DFT results

Crystal  Symmetry  Theory  Volume at 300 K from a machine-learned potential including vibrational effects [Å^3/atom]
YCuAl  P-62m  a learned potential, at 300 K with vibrations, on a structure that the potential relaxed and DFT didn't  19.17
B6 Ce1 Co2  Immm  a learned potential, at 300 K with vibrations, on a structure that the potential relaxed and DFT didn't  9.02